At the r2SCAN+rVV10 level, monoclinic Bi24CuSb7Te48 (Cm, monoclinic) shows a density of 7.04 g/cm³, an energy above competing phases of 57 meV/atom, a cohesive energy of 2.74 eV/atom and a states at Fermi level of 0.17 per eV per atom.